DFT results

The (11-20) surface of LaIrCoO6 (P312) (7.6 Å film) was studied in DFT-r2SCAN, where its nearest-neighbor distance averaged over all atoms equals 1.883 Å, its slab thickness between the outermost nuclei equals 7.255 Å and its shortest nearest-neighbor distance equals 1.679 Å. Within DFT-r2SCAN, the (110) surface of ZrNb3C2N2 (P4/mmm) (6.7 Å film) is found to have a nearest-neighbor distance averaged over all atoms of 2.160 Å, a slab thickness between the outermost nuclei of 4.756 Å and a shortest nearest-neighbor distance of 2.013 Å.